Within HSE06//r2SCAN+rVV10, the removal of one surface atom as GeS(g) on bare buckled-dimer Ge(100), p(2×2) cell, following sulfur adsorption to 12.5 × 10¹⁴ cm⁻² (1.28 nm² slab cell) (remark: not checked against measurements; a rebuilt layer, which a real surface needn't reach; an upper bound) is found to have an E_rem, lowest value among the sites found, any ligands sourced from the surface of 2.41 eV.

The removal of one surface atom as SiF4(g) on Si(111)-(2×2) with adatoms and rest atoms, originally bare, with an adsorbed HF density of 3.9 nm⁻² (1.53 nm² slab cell) was studied in r2SCAN+rVV10 (remark: not checked against measurements; a rebuilt layer, which a real surface needn't reach; an upper bound), where its E_rem, lowest value among the sites found, any ligands sourced from the surface equals 2.25 eV.

The removal of one surface atom as RhF3(g) on F adsorbed on clean Rh(100), coverage 10.5 nm⁻² (1.15 nm² slab cell) was studied in r2SCAN+rVV10 (remark: not checked against measurements; an upper bound), where its E_rem, lowest value among the sites found, any ligands sourced from the surface equals 4.82 eV.

The removal of one surface atom as CCl(g) on initially bare diamond(100), with symmetric dimers (2×1), after adsorbing 1.0 HCl per nm² (1.01 nm² slab cell) was studied in r2SCAN+rVV10 (remark: not checked against measurements; an upper bound; its electronic state is in doubt; r2SCAN+rVV10's magnetism here may be an artefact), where its E_rem, lowest value among the sites found, any ligands sourced from the surface equals 8.49 eV.